Calculated properties

formula; symmetry; method; D(E) averaged from about 0.2 eV below to about 0.2 eV above EF [states/eV per atom]; Fermi velocity averaged over the Fermi surface [10⁵ m/s]; spin polarisation in the vicinity of the Fermi level [%]; largest local magnetic moment (spin contribution) [Bohr magnetons]
CoPtFe₂; Pmmm; revPBE; 1.024; 3.070; -57.08; 2.708